Computed values

Calculations on C12H4F4Br2O2 (P-1, triclinic) with rVV10 yield a formation energy of -0.5 eV per atom. Calculations on rutile MoO2 (+0.75% biaxial strain in the (110) plane) with HSE06 yield a net magnetic moment of 0.7 μB per atom.